Simulation summary

According to DFT-r2SCAN, the point defect Sb_{Bi} in Gd6FeBi2 (P-62m) (1 in 6) has a density of states within about 0.4 eV of the Fermi level of 0.667 states/eV per atom, a spin polarisation near the Fermi level of 8.50 %, a net spin moment of the cell of 145.1 μB and a largest spin moment on one atom of 7.540 μB.

According to DD-RSH-CAM, a neutral Al interstitial in CdAl2S3Se (P1) (35-atom cell) has a calculated widest gap near the Fermi level of 1.244 eV, a calculated gap between filled and empty levels of 1.235 eV, a net spin moment of the cell of 1 μB and a largest spin moment on one atom of 0.232 μB.

According to PBEsol+D3(BJ), a (001)-oriented NaO4I surface (C2/c) (11.7 Å film) has an electron affinity of 5.76 eV.

According to PET-MAD-S 1.6 (machine-learned potential), the point defect N_{P} (site 1 of 2) in In6P2As3Sb (P3m1) (1 in 6) has a substitution energy of 1.48 eV.

At the DFT-HSE06 level, a (010)-oriented RbBeCl3 surface (Cmc2_1) (20.6 Å film) shows a calculated smallest direct gap of 6.393 eV.

At the MACE-MPA-0 (machine-learned potential) level, InGaTe (P3m1) shows a lowest optical phonon at the zone centre (negative if imaginary) of 67.65 cm⁻¹.

At the DFT-r2SCAN level, a (11-20)-oriented Li2BaSrSb2 surface (P-3m1) (4.8 Å film) shows an electron affinity of 2.13 eV.

According to vdW-DF-cx, the point defect Sb_{Mo} in TiMoS2Te2 (P-6m2) (1 in 4) has a density of states within about 0.4 eV of the Fermi level of 0.543 states/eV per atom.

At the DFT-HSE06 level, a (010)-oriented Sr2ScSbO6 surface (P2_1/c) (5.7 Å film) shows a surface energy of 1.22 J/m2.

At the r2SCAN+rVV10 level, a (11-20)-oriented Pb5Se2Te3 surface (R-3m) (8.9 Å film) shows an electron affinity of 3.71 eV.

At the r2SCAN+rVV10 level, Ge2Bi3SbSe8 (Pm) shows a density of 6.693 g/cm³, a mean distance to the nearest neighbour of 2.782 Å, a lattice constant a of 7.014 Å, a lattice constant b of 4.050 Å, a lattice constant c of 13.53 Å and a β of the conventional cell of 100.0 °.

At the HSEsol level, a (010)-oriented Ba3Ga2Ge2 surface (Immm) (7.5 Å film) shows a density of states within about 0.2 eV of the Fermi level of 0.476 states/eV per atom.

At the optB88-vdW level, the (100) surface of KAuBr3 (C2/m) (21.5 Å film) shows an electron affinity of 5.14 eV.

At the DFT-r2SCAN level, the point defect V_{K}^{×} in potassium manganese trichloride (P2_1/m) (30-atom cell) (remark: not the ground state) shows a mean outward shift of the defect site's first shell of neighbours of 0.166 Å and a largest shift of a host atom of 0.501 Å.

At the DFT-HSE06 level, a (010)-oriented PdGa3Sn surface (P2_1/m) (3.9 Å film) shows a work function of 4.24 eV.

According to MACE-MPA-0 (machine-learned potential), Mn substituting for Co in YbCo2 (Fd-3m) (1 in 16) has a substitution energy of 0.38 eV.